First-principles data

Calculations on a free-standing (211) film of 5 cation layers cut from antipolar orthorhombic (Pbca) Hf0.5Zr0.5O2 (indexed on a 10.0 × 5.2 × 5.1 Å cell, Hf and Zr in alternate planes, bare) with one-shot HSE06 on r2SCAN+rVV10 orbitals and geometries (remark: not checked against measurements) yield a specific surface energy (mean of both faces) of 1.19 J m⁻², an energy difference E − Em (m: bulk monoclinic P21/c phase) of 390.5 meV per cation and a parent bulk phase energy with the monoclinic (P21/c) bulk set to zero of 54.8 meV per cation.

With one-shot HSE06 on r2SCAN+rVV10 orbitals and geometries, we obtain for a free-standing (111) slab of polar orthorhombic (Pca21) HfO2 with 6 cation layers (1×2 slab, polar c axis, OH⁻ and H⁺ adsorbed on the positive and negative faces respectively, 2 of each per 90 Å² cell) (remark: not checked against measurements) a specific surface energy (mean of both faces, relative to the crystal and free H2O at 0 K) of 0.97 J m⁻², an E_rel w.r.t. monoclinic P21/c bulk and H2O(g) at 0 K of 298.9 meV per cation, a parent bulk phase energy with the monoclinic (P21/c) bulk set to zero of 71.9 meV per cation and a H2O uptake energy of the bare film, normalised to the number of charge pairs placed on its faces (negative if favourable) of -2.346 eV.